PBEsol on HSE06 geometries predicts that Mg on Si's site next to Sn on Si's site in α-quartz SiO2 (P3221) (charge -1, spin 1/2, about C1 symmetry, nucleus: Si with 4 O at 1.60 to 1.62 Å, 4.62 Å from the atom with the most spin) (remark: HSE06, which gave the structure, may spread the hole too far) has a net spin within the atom's Voronoi cell of 0.000 electrons.